Simulation summary

Within GGA-PBEsol, FeGaO3 in P63/mmc (spins 90° spiral) (remark: doubtful: differences from other cells or methods may come from unequal k-meshes, smearings or other settings) is found to have an energy relative to the parallel start of -4.127 meV per Fe atom.
Within TM, C3MoNbSi in P3m1 (P3m1 atomic arrangement with 14% mixed pairs) is found to have a density of states within about 0.4 eV of the Fermi level of 0.356 states/eV per atom.